Computed values

Q: What does PW91 give for O6Si2Sn (No. 5)?
A: The volume is 14.9 Å³/atom.

Q: What does rev-vdW-DF2 give for AuBiFN (No. 156)?
A: The energy of formation is -0.01 eV/atom.

Q: What does PBEsol give for lead zirconium titanium oxide (Pb2ZrTiO6) (No. 25) ((001) biaxial strain, ε = -1%) (remark: doubtful)?
A: The hole mass (harmonic mean over directions) is 0.503 m_e.

Task: estimate the Stillinger-Weber (force field) result for Hg4SSeTe2 (P-42m).
Answer: bulk modulus 49 GPa

Q: What does CHGNet 0.3.0 (machine-learned potential) give for rhombohedral Ni3Se2 (R32) (-1% biaxial strain in the (0001) plane)?
A: The lowest optical phonon at the zone centre (negative if imaginary) is 98.57 cm⁻¹.

Q: What does GW (G0W0@PBE) give for Al3As2Sb (P3m1) (+1% biaxial strain in the (0001) plane)?
A: The computed smallest direct gap is 1.132 eV.

Q: What does MACE-MPA-0 (machine-learned potential) give for strontium zirconium tin oxide (Sr2ZrSnO6) (No. 87) ((100) biaxial strain, ε = -0.8%)?
A: The energy relative to the unstrained cell is 1.638 meV/atom and the mean in-plane stress, positive in tension is -2.367 GPa.

Task: estimate the PBE result for Cd2SeTe (No. 156).
Answer: shear modulus (Hill average) 13.54 GPa, Young's modulus (Hill average) 36.42 GPa, elastic constant C11 58.29 GPa, elastic constant C12 32.08 GPa and elastic constant C13 26.29 GPa

Task: estimate the PBEsol result for CdI2-type RhTe2.
Answer: density of states within about 0.2 eV of the Fermi level 0.531 states/eV per atom and mean Fermi velocity 6.496 10⁵ m/s

Task: estimate the PBE result for the Fe-Pt-Ni compound Fe2Pt3Ni3 (No. 65) (-1.5% [010] uniaxial strain).
Answer: density of states within about 0.2 eV of the Fermi level 0.834 states/eV per atom, spin polarisation near the Fermi level -55.51 %, largest spin moment on one atom 3.105 μB, energy relative to the unstrained cell 1.747 meV/atom and uniaxial stress, positive in tension -2.745 GPa

Q: What does PET-MAD-S 1.6 (machine-learned potential) give for β-quartz O2Si ((0001)-plane biaxial strain: +2%, cell clamped out of plane)?
A: The energy relative to the unstrained cell is 9.457 meV/atom and the mean in-plane stress, positive in tension is 5.419 GPa.

Task: estimate the PBE result for the V-Mn-Tl compound VMn2Tl (No. 225) (remark: doubtful).
Answer: density of states within about 0.2 eV of the Fermi level 0.676 states/eV per atom, mean Fermi velocity 2.921 10⁵ m/s, spin polarisation near the Fermi level 3.00 % and largest spin moment on one atom 2.870 μB

Task: estimate the r²SCAN result for C4PbSi3 (No. 38) (ordered Pm structure) (remark: doubtful: it includes the strain energy of another functional's geometry).
Answer: energy relative to the Amm2 order -0.001 meV/atom

Task: estimate the PET-MAD-S 1.6 (machine-learned potential) result for the Ta-Ag compound TaAg3 (No. 221).
Answer: elastic constant C11 120.6 GPa, elastic constant C12 126.8 GPa and elastic constant C44 47.55 GPa

Q: What does MACE-MPA-0 (machine-learned potential) give for vanadium molybdenum phosphide (VMoP2) (No. 187)?
A: The volume is 13.8 Å³/atom.

Task: estimate the PET-OMat-S (machine-learned potential) result for the Pt-Bi compound PtBi4 (No. 125) (strained +1.8% in shear between [110] and [001]).
Answer: energy relative to the unstrained cell 0.222 meV/atom and shear stress 0.144 GPa